Simulation summary

| Formula | System | Theory | Remark | Activation barrier from the adsorbed reactant [eV] |
|---|---|---|---|---|
| formation of Ru(CH<sub>3</sub>C(O)CHC(CH<sub>2</sub>)O)(acac)* and H* from Ru(acac)2* on Ru(10-11) | acac: acetylacetonate | RPBE//rev-vdW-DF2 | - | 0.41 |
| Mo(N(CH<sub>3</sub>)<sub>2</sub>)4* → Mo(CH<sub>3</sub>NCH<sub>2</sub>)(N(CH<sub>3</sub>)<sub>2</sub>)3* + H* on O-precovered Mo(110) (11.4 O/nm²) | surface cell area 1.75 nm² | RPBE//rev-vdW-DF2 | includes a transfer of charge that depends on the cell, and is probably overstated; an adsorbed state may be short-lived; it may split as it lands; the layer has a lower arrangement that the search missed | 2.04 |